We ran r2SCAN meta-GGA on the •Ga≡N3 defect near the interface of SiO2 on polar-face Al0.25Ga0.75N (0.6 Å into the Al0.25Ga0.75N from interface 1, the metal face, (0001), of Al0.25Ga0.75N against SiO2, total charge 0, reaction: among the atoms of Ga-Cl + H2O, a step that breaks Al-Cl and forms Al-O) (remark: one path at one site in one model; may include a change elsewhere in the stack; not checked against measurements) and found that its final-state energy minus the summed energies of the separate neutral passivated site and gas-phase H2O molecule is -1.54 eV.
When WOF3* → WOF2* + F* on O-precovered, Si-terminated tetragonal WSi2(112) (12.9 O/nm²) (supercell area of 1.24 nm²) is calculated with harmonic transition-state theory on RPBE//rev-vdW-DF2 (remark: the surface itself rearranges; the layer rearranges into a higher form than its reference, and a lower one may exist; may include a further rebuilding of the surface; may be too fast, as any rise to the separated fragments isn't counted; a reactant or product has no intact minimum; further bonds break past the saddle), the 200 °C forward rate constant, log10(k/s⁻¹) is 12.6, the 300 °C forward rate constant, log10(k/s⁻¹) is 12.6 and the 400 °C forward rate constant, log10(k/s⁻¹) is 12.7.
When the reaction O-H* + SiH2Cl2 → O-SiH2Cl* + HCl (first ligand exchange) on amorphous InGaZnO4 with 6.9 OH per nm² (1.16 nm² cell) is calculated with r2SCAN+rVV10 (remark: one patch of a glass that a learned potential made), the calculated initial band gap Eg of the thin slab with its surface states is 1.87 eV and the calculated band gap of the thin slab after the reaction step (surface states included, any gas-phase product removed) is 1.82 eV.
When (CH3)3CNH2(ads) → (CH3)3CNH(ads) + H(ads) on Mo(110) at a CO precoverage of 10.7 nm⁻² (supercell area of 1.12 nm²) is calculated with r2SCAN+rVV10//rev-vdW-DF2 (remark: the same calculation in rev-vdW-DF2 missed its lab check on clean surfaces' barriers; it binds differently on the clean surface), the ΔEa,app (covered − clean), with gas-phase reference states is 1.33 eV.
When the gas-phase dissociative electron attachment e⁻ + As(SMe)3 → As(SMe)2 + SMe⁻ is calculated with r2SCAN-D4//ωB97X-D3(BJ) (remark: not checked against measurements), the thermodynamic energy threshold E_thr at 0 K is 0.64 eV.
When an ordered monolayer of the phosphonic acid C6H7O3P (R-PO(OH)2 → RPO3H* + ½ H2, R = phenyl) on bare Re(0001) (5.08 molecules per nm², 2 per cell) is calculated with BEEF-vdW on rev-vdW-DF2 geometries (remark: not checked against measurements), the reaction energy per molecule relative to the uncoated surface and gas-phase molecules (negative = favorable) is -1.90 eV and the work function of the unfunctionalized surface is 5.24 eV.
We ran PBEsol on HSE06 geometries on Mg on Ga's site next to Zn on Ga's site in wurtzite GaN [P63mc] (charge -1, spin 1/2, about C1 symmetry, nucleus: Ga with 4 N at 1.94 to 1.96 Å, 4.86 Å from the atom with the most spin) and found that its CQ(⁶⁹Ga) is -4.64 MHz and its Voronoi spin population of the atom is 0.005 electrons.
When AlAs (space group F-43m) doped with 6.8×10²⁰ cm⁻³ Si occupying 3.12% of the As sublattice (periodic charge-neutral doping, pristine r2SCAN lattice constants, SOC not included) is calculated with r2SCAN meta-GGA (remark: the same calculation in HSE06 missed its lab check), the calculated Δ(EC − EV) on doping for the host-like band edges is -0.123 eV.